Calculated properties

We ran rev-vdW-DF2//r2SCAN+rVV10 on MoF6 adsorbed on bare Mo(110) (1.12 nm² cell) (remark: this method missed its lab check on desorption) and found that its adsorption energy for molecular (undissociated) adsorption, negative if favorable is -2.59 eV. When In substituted at the Ru position in non-crystalline Ru₅₀Ta₅₀ (avg. over sites) is calculated with PBEsol on r2SCAN geometries (remark: not checked against measurements; a learned potential made the glass; only 1 site gave a value; sites were chosen for an easy hop of the host's atom), the dopant–vacancy pair binding energy, adjacent Ru vacancy, positive if attractive is 0.30 eV and the energy barrier for hopping into an adjacent Ru vacancy is 0.56 eV. We ran r2SCAN+rVV10 on the reaction [C5H14NSi]* + HfCl4 → Cl* + [C5H14NSi]HfCl3* at a full inhibitor layer of (dimethylamino)trimethylsilane (bound by SiMe3(NMe2) → SiC5H14N* + ½ H2; 1.8 per nm²) on clean platinum (111) surface (1.67 nm² supercell) (remark: not checked against measurements; the top may be a constrained point on the way into the layer) and found that its apparent barrier (transition state vs. separated reactants) is -0.26 eV. When Ta (space group Im-3m) (in biaxial tension in (111), equal strains in the plane, free along its normal) is calculated with DFT (r2SCAN) (remark: past the first instability in r2SCAN), the volume strain ε_V at 20% in-plane biaxial strain is 28.0 %, the volume strain ε_V at 22% in-plane biaxial strain is 31.7 %, the volume strain ε_V at 24% in-plane biaxial strain is 35.5 %, the volume strain ε_V at 26% in-plane biaxial strain is 39.5 %, the volume strain ε_V at 28% in-plane biaxial strain is 43.5 % and the volume strain ε_V at 30% in-plane biaxial strain is 47.5 %. When a single gas-phase pair of neutral C and Zr atoms (spin-polarized (unrestricted), lowest state found) is calculated with scalar-relativistic ωB97M-V (remark: unlike r2SCAN's), the net unpaired electron count at an internuclear distance of 0.35 Å is 2, the net unpaired electron count at an internuclear distance of 0.5 Å is 2, the net unpaired electron count at an internuclear distance of 0.6 Å is 2 and the net unpaired electron count at an internuclear distance of 1 Å is 0.00. When the gas-phase dissociative electron attachment e⁻ + InH → In + H⁻ is calculated with CCSD(T)//ωB97X-D3(BJ) (remark: not checked against measurements), the reaction threshold energy from thermochemistry at 0 K is 1.74 eV. When Ir(111) with adsorbed HN(CH₃)₂ is calculated with detailed balance with unit sticking on optB88-vdW//rev-vdW-DF2 (remark: the same calculation in rev-vdW-DF2 missed its lab check on binding energies), the lg(k_des/s⁻¹) at T = 200 °C is 1.6, the lg(k_des/s⁻¹) at T = 300 °C is 4.3 and the lg(k_des/s⁻¹) at T = 400 °C is 6.2. We ran ωB97M-V//r2SCAN+rVV10 on the reaction [C6H5S]* + HfCl4 → Cl* + [C6H5S]HfCl3 at a full inhibitor layer of benzenethiol (bound by PhSH + NH2* → C6H5S* + NH3; 3.4 per nm²), less one molecule per cell, on a-Si₃N₄ with 4.3 NH₂/nm² and 4.3 NH/nm² (1.16 nm² supercell) (remark: not checked against measurements; an unconfirmed saddle; its edge-sharing tetrahedra may be unusually reactive; one patch of a glass that a learned potential made; the slab has a lower form) and found that its apparent barrier (transition state vs. separated reactants) is 0.37 eV and its reaction barrier from the adsorbed state is 1.87 eV. When the reaction Hf(NMe2)4 → HfC8H24N4(H)* (in which the surface's O-H bond parts, with what it took from the surface in brackets; Hf(NMe2)4 = tetrakis(dimethylamido)hafnium) at a full inhibitor layer of hexanethiol (bound by HexSH + OH* → C6H13S* + H2O; 4.2 per nm²) on a-HfO₂ (6.7 OH/nm²) (A = 1.19 nm², P = 10 Pa) is calculated with transition-state theory on optB88-vdW//r2SCAN+rVV10 (remark: not checked against measurements; one patch of a glass that a learned potential made; other bonds change too; the product can fall back, so it assumes a further step that takes 1 s; with estimated vibrations), the log10(net TOF / s⁻¹) at 150 °C, without competing reactions is -19.2, the log10(net TOF / s⁻¹) at 250 °C, without competing reactions is -17.3 and the log10(net TOF / s⁻¹) at 350 °C, without competing reactions is -17.5. We ran HSE06 on r2SCAN+rVV10 geometries on antipolar orthorhombic (Pbca) HfO₂ doped with 6.25 cat.% Ce (in-plane lattice fixed to the polar phase's (111) plane at 0% biaxial strain, most stable orientation of this phase, one Hf₃₀Ce₂O₆₄ special quasirandom structure) (remark: not checked against measurements) and found that its shift of the highest occupied level from its position in the polar Pca2_1 film, using anion alignment is -0.11 eV and its conduction-band-minimum shift from the polar Pca21 film's value, anion-aligned is 0.02 eV. We ran r2SCAN+rVV10//rev-vdW-DF2 on Ti–F bond cleavage in adsorbed TiF, leaving Ti* and F*, on Al₃Ti(110) with Al termination (remark: the same calculation in rev-vdW-DF2 missed its lab check) and found that its E_TS − E_IS, with the adsorbed reactant as initial state is 1.16 eV. We ran transition-state theory on optB88-vdW//r2SCAN+rVV10 on the reaction Ru(EtCp)2 → C14H17Ru* + H* (by C-H scission, on the surface's metal atoms; Ru(EtCp)2 = bis(ethylcyclopentadienyl)ruthenium) at a full inhibitor layer of (dimethylamino)trimethylsilane (bound by SiMe3(NMe2) + H* → SiC3H9* + C2H7N; 2.5 per nm²), less one molecule per cell, on model ruthenium native oxide, disordered RuO₂ on Ru(0001), OH density 3.8 per nm² (A = 1.57 nm², P = 10 Pa) (remark: not checked against measurements; from a constrained structure, not a true saddle; its electronic state is in doubt; one patch of a glass that a learned potential made; other bonds change too; the product can fall back, so it assumes a further step that takes 1 s; with estimated vibrations) and found that its log10(net TOF / s⁻¹) at 150 °C, without competing reactions is -11.4, its log10(net TOF / s⁻¹) at 250 °C, without competing reactions is -12.2 and its log10(net TOF / s⁻¹) at 350 °C, without competing reactions is -12.7. We ran LC-ωPBE-D3(BJ)/SMD//B3LYP-D4 on the aqueous cleavage of the Si-O bond of Si(OH)F2-OSiH3 (a cluster model of SiO2) by HCl (3 further explicit waters, etchant at 1 mol/L, its parts already together, associative path) (remark: this method missed its lab check; the change with temperature is unreliable) and found that its log10 of the per-bond transition state theory rate in s⁻¹ at 80 °C with 1 M preformed etchant complex is -1.0. When the product complex of the gas-phase ligand exchange Pt(CH3)2(cod) + BH3 → PtH(CH3)(cod) + BH2CH3 (singlet; cod: 1,5-cyclooctadiene) is calculated with PBE0-D3(BJ)//ωB97X-D3(BJ) (remark: not checked against measurements), the ΔH_298 with respect to the isolated reactants is -150.3 kJ/mol. We ran RPBE//rev-vdW-DF2 on the reaction Ru(dmbd)(CO)3* → Ru(CH3C(CH)C(CH2)CH3)(CO)3* + H* on Ru(0001) precovered with 7.5 O per nm² (1.59 nm² cell, dmbd: 2,3-dimethylbutadiene) and found that its apparent activation barrier, referenced to the gas-phase reactant is 1.62 eV. We ran DFT (r2SCAN) on a Zn atom (bonded to 4 O at 1.93 to 2.21 Å) in amorphous Ga-Zn oxide (Ga:Zn = 1:1) (defect-free, quenched sample 1) (remark: such values missed their lab check; a learned potential made the glass; the sign means little, as η is near 1) and found that its QCC C_Q for Zn-67 is 29.1 MHz and its quadrupolar asymmetry parameter η_Q is 0.90. When a single gas-phase pair of neutral As and Bi atoms (lowest state found, impact parameter b = 0, vs. E_cm) is calculated with scalar-relativistic MP2 (remark: not checked against measurements; lacks spin-orbit coupling, which matters here), the distance of closest approach at 1 eV is 1.907 Å, the distance of closest approach at 3 eV is 1.836 Å, the distance of closest approach at 10 eV is 1.678 Å, the distance of closest approach at 30 eV is 1.465 Å and the distance of closest approach at 100 eV is 1.191 Å. When the oxidation of the Ga–As bond in the GaAs cluster model Ga(OH)₂(H₂O)-AsH₂ by H₂O₂ in aqueous solution (1 further explicit water, etchant at 1 mol/L, multistep oxidation) is calculated with ωB97M-V/C-PCM//B3LYP-D4 (remark: this method missed its lab check; no saddle was found, so a constrained structure stands in for it; includes the metal's uptake of water; the metal may hold too few waters), the Gibbs energy of the Ga–As cleavage transition state (TS2) at 25 °C measured from the reactants at infinite separation is -211.8 kJ/mol. We ran ωB97M-V/SMD//B3LYP-D4 on the aqueous cleavage of the Si-O bond of Si(OH)2-O in the ring Si(OH)2O(SiH2O) (a cluster model of strained SiO2) by water (3 further explicit waters, in pure water, an alternative to the lowest path found, associative path) (remark: this method missed its lab check) and found that its overall free-energy barrier ΔG‡ (25 °C, largest climb from the reactants or any earlier minimum) is 32.9 kJ/mol. We ran r2SCAN-D4//ωB97X-D3(BJ) on the gas-phase ion-pair formation e⁻ + Sn(OH)(Me-amd) → Sn(Me-amd)⁺ + OH⁻ + e⁻ (Me-amd: N,N'-dimethylacetamidinato) (remark: not checked against measurements) and found that its reaction threshold energy from thermochemistry at 0 K is 7.99 eV. We ran HSE06 on r2SCAN geometries on a Ga atom (bonded to 4 O at 1.79 to 1.90 Å) in melt-quenched amorphous InGaZnO₄ (quench rate 270 K/ps) (quenched structure 8, no defects) (remark: such values missed their lab check; a learned potential made the glass; the sign means little, as η is near 1) and found that its ⁷¹Ga quadrupole coupling C_Q (eQV_zz/h) is -15.3 MHz. When the reaction O-H* + Zr(NEtMe)4 → O-Zr(NEtMe)3* + HNEtMe (first ligand exchange) on hydroxylated monoclinic ZrO2(001), with 7.5 bridging OH per nm² (1.07 nm² cell) is calculated with ωB97M-V//r2SCAN+rVV10 (remark: r2SCAN+rVV10 missed its lab check on barriers), the E_a,overall incl. desorption (largest energy increase from any state to a later one) is 1.10 eV. When the gas-phase dissociative electron attachment e⁻ + tBuSH → CH3C(CH2)(CH3)SH⁻ (as loosely held pieces) + H (parent molecule: tert-butanethiol) is calculated with ωB97M-V//ωB97X-D3(BJ) (remark: not checked against measurements), the reaction threshold energy from thermochemistry at 0 K is 2.00 eV. We ran DFT (r2SCAN) on interstitial O next to interstitial O in α-Al2O3 (space group R-3c) (charge 0, atom: O with 4 Al at 1.80 to 2.12 Å and 1 O at 2.19 Å, 2.5 Å from the defect) and found that its net Bader charge on O in the ground state is -1.64 e and its O Bader charge variation ΔQ with respect to the perfect lattice is 0.03 e.